Computed values

- monoclinic Cd$_{24}$Be$_{5}$SnSe$_{30}$ (C2, monoclinic): HSEsol magnetic moment per atom 0.0 Bohr magnetons per atom
- cubic Dy$_{3}$Se$_{4}$ (I-43d, cubic): DFT (r2SCAN) (remark: 4f moments left out) magnetic moment per atom 0.0 Bohr magnetons per atom